DFT results

We ran DFT (r2SCAN) on NiAl (CsCl structure) Σ3 (112)[1-10] STGB containing Sn substituted for Ni (solute coverage 1.24 atoms/nm²) and found that its shortest Sn-Ni distance is 2.48 Å, its shortest Sn-Al distance is 2.63 Å, its Bader charge of the Sn solute is -1.01 e and its expansion normal to the boundary, relative to the clean one is 0.09 Å.